{"formula": "Th2NiSi3", "sg": "P-6m2", "xc": "the bands' velocities (r²SCAN, with PBEsol's spin-orbit correction)", "plasma frequency (r2SCAN, with any SOC correction) [eV]": 2.98}
{"formula": "Pt3Cu4Zn", "sg": "Pmmm", "case": "spin-orbit: if heavy", "xc": "the bands' velocities (r²SCAN, with PBEsol's spin-orbit correction)", "plasma frequency (r2SCAN, with any SOC correction) [eV]": 5.52}
{"formula": "C15 ZrW₂", "xc": "the bands' velocities (r²SCAN, with PBEsol's spin-orbit correction)", "plasma frequency (r2SCAN, with any SOC correction) [eV]": 4.49}
{"formula": "In₄SbTe₃", "sg": "I4/mmm", "xc": "the bands' velocities (r²SCAN, with PBEsol's spin-orbit correction)", "plasma frequency (r2SCAN, with any SOC correction) [eV]": 6.01}
{"formula": "PdTe₅", "sg": "P2/m", "xc": "the bands' velocities (r²SCAN, with PBEsol's spin-orbit correction)", "plasma frequency (r2SCAN, with any SOC correction) [eV]": 3.81}
{"formula": "TaTc", "sg": "Pm-3m", "xc": "the bands' velocities (r²SCAN, with PBEsol's spin-orbit correction)", "plasma frequency (r2SCAN, with any SOC correction) [eV]": 5.24}
{"formula": "Zr2SnGe3", "sg": "Pmma", "xc": "the bands' velocities (r²SCAN, with PBEsol's spin-orbit correction)", "plasma frequency (r2SCAN, with any SOC correction) [eV]": 2.88}
{"formula": "Ta₃Zn₃N", "sg": "Fd3̄m", "xc": "the bands' velocities (r²SCAN, with PBEsol's spin-orbit correction)", "plasma frequency (r2SCAN, with any SOC correction) [eV]": 1.76}
{"formula": "Ti2TlC", "sg": "P63/mmc", "xc": "the bands' velocities (r²SCAN, with PBEsol's spin-orbit correction)", "plasma frequency (r2SCAN, with any SOC correction) [eV]": 3.46}
{"formula": "Y₂PPo", "sg": "R3̄m", "xc": "the bands' velocities (r²SCAN, with PBEsol's spin-orbit correction)", "plasma frequency (r2SCAN, with any SOC correction) [eV]": 3.56}
{"formula": "Hf₂ZrGe₂", "sg": "P4/mbm", "xc": "the bands' velocities (r²SCAN, with PBEsol's spin-orbit correction)", "plasma frequency (r2SCAN, with any SOC correction) [eV]": 3.44}
{"formula": "Ta₄SeS", "sg": "P4mm", "xc": "the bands' velocities (r²SCAN, with PBEsol's spin-orbit correction)", "plasma frequency (r2SCAN, with any SOC correction) [eV]": 2.32}
{"formula": "Ti₂Ta₂C₃", "sg": "C2/m", "xc": "the bands' velocities (r²SCAN, with PBEsol's spin-orbit correction)", "plasma frequency (r2SCAN, with any SOC correction) [eV]": 2.53}
{"formula": "Ta8W", "sg": "I4/mmm", "xc": "the bands' velocities (r²SCAN, with PBEsol's spin-orbit correction)", "plasma frequency (r2SCAN, with any SOC correction) [eV]": 6.63}
{"formula": "Ba₂Au₃Zn", "sg": "Imm2", "case": "spin-orbit: if heavy", "xc": "the bands' velocities (r²SCAN, with PBEsol's spin-orbit correction)", "plasma frequency (r2SCAN, with any SOC correction) [eV]": 3.95}
{"formula": "TaNi₅Zn₂", "sg": "I4/mmm", "xc": "the bands' velocities (r²SCAN, with PBEsol's spin-orbit correction)", "plasma frequency (r2SCAN, with any SOC correction) [eV]": 3.07}
{"formula": "Hf3Se2", "sg": "I4/mmm", "xc": "the bands' velocities (r²SCAN, with PBEsol's spin-orbit correction)", "plasma frequency (r2SCAN, with any SOC correction) [eV]": 3.51}
{"formula": "Ba₂SrIr", "sg": "Immm", "xc": "the bands' velocities (r²SCAN, with PBEsol's spin-orbit correction)", "plasma frequency (r2SCAN, with any SOC correction) [eV]": 2.11}
{"formula": "CsCl-type OsSi", "xc": "the bands' velocities (r²SCAN, with PBEsol's spin-orbit correction)", "plasma frequency (r2SCAN, with any SOC correction) [eV]": 4.75}
{"formula": "Hf₃GaN", "sg": "Cmcm", "xc": "the bands' velocities (r²SCAN, with PBEsol's spin-orbit correction)", "plasma frequency (r2SCAN, with any SOC correction) [eV]": 4.02}
{"formula": "SrLa₈Ir₄", "sg": "C2/m", "xc": "the bands' velocities (r²SCAN, with PBEsol's spin-orbit correction)", "plasma frequency (r2SCAN, with any SOC correction) [eV]": 1.64}
{"formula": "AgSn2Se3", "sg": "Immm", "xc": "the bands' velocities (r²SCAN, with PBEsol's spin-orbit correction)", "plasma frequency (r2SCAN, with any SOC correction) [eV]": 3.78}
{"formula": "PtTe2", "sg": "P-3m1", "xc": "the bands' velocities (r²SCAN, with PBEsol's spin-orbit correction)", "plasma frequency (r2SCAN, with any SOC correction) [eV]": 3.39}
{"formula": "La2InTe", "sg": "Cmcm", "xc": "the bands' velocities (r²SCAN, with PBEsol's spin-orbit correction)", "plasma frequency (r2SCAN, with any SOC correction) [eV]": 2.35}